First-principles data

| crystal | symmetry | system | theory | remark | result |
|---|---|---|---|---|---|
| β-trisilicon tetranitride | - | missing Si atom adjacent to interstitial O, charge +3, spin 1/2, about C1 symmetry, nucleus: N with 1 O at 1.41 Å and 2 Si at 1.72 to 1.74 Å, 2.26 Å from the atom with the most spin | r²SCAN on HSE06 geometries | in a test radical the isotropic part was over 25% off the all-electron value | isotropic part of the nitrogen-14 hyperfine tensor 6.34 MHz; ¹⁴N dipolar HFCC A_dip (A∥ = A_iso + 2A_dip) 1.24 MHz |
| wurtzite gallium mononitride | P63mc | substitutional Cu on the Ga site, charge 0, spin 1, about Cs symmetry, nucleus: N with 3 Ga at 1.95 to 1.96 Å and 1 Cu at 1.99 Å, 1.99 Å from the atom with the most spin, mean of 2 alike | DD-PBE0 on HSE06 geometries | - | isotropic part of the nitrogen-14 hyperfine tensor 15.6 MHz; ¹⁴N dipolar HFCC A_dip (A∥ = A_iso + 2A_dip) 7.49 MHz; quadrupolar coupling constant C_Q for nitrogen-14 1.62 MHz; integrated spin magnetization in the atom's Voronoi volume 0.326 electrons |
| wurtzite aluminium nitride | - | interstitial H adjacent to interstitial H, charge -1, spin 1/2, about C3v symmetry, nucleus: N with 4 Al at 1.88 to 1.90 Å, 2.36 Å from the atom with the most spin, mean of 3 alike | DD-PBE0 on HSE06 geometries | this charge is never the stable one | isotropic part of the nitrogen-14 hyperfine tensor 6.41 MHz; ¹⁴N dipolar HFCC A_dip (A∥ = A_iso + 2A_dip) 2.56 MHz; quadrupolar coupling constant C_Q for nitrogen-14 0.10 MHz; integrated spin magnetization in the atom's Voronoi volume 0.045 electrons |
| sinoite (disilicon dinitride oxide) | - | O antisite on the N site adjacent to a missing Si atom, charge 0, spin 1/2, about C1 symmetry, nucleus: N with 1 N at 1.39 Å and 2 Si at 1.85 to 1.93 Å, with the most spin | r²SCAN on HSE06 geometries | in a test radical the isotropic part was over 25% off the all-electron value | isotropic part of the nitrogen-14 hyperfine tensor 39.7 MHz; ¹⁴N dipolar HFCC A_dip (A∥ = A_iso + 2A_dip) 29.1 MHz |